formula & system & functional & remark & energy change on adsorption of the intact molecule (negative if bound) [eV] \\
\hline
amorphous Si3N4, surface groups: 4.3 NH2/nm² + 4.3 NH/nm² & (cyclopentadienyl)tris(dimethylamido)hafnium adsorbed on a full inhibitor layer of benzotriazole (bound by benzotriazole + NH2* → C6H4N3* + NH3; 3.4 per nm²), 1.16 nm² surface unit cell & r2SCAN+rVV10 & not checked against measurements; one patch of a glass that a learned potential made; the slab has a lower form & -0.75 \\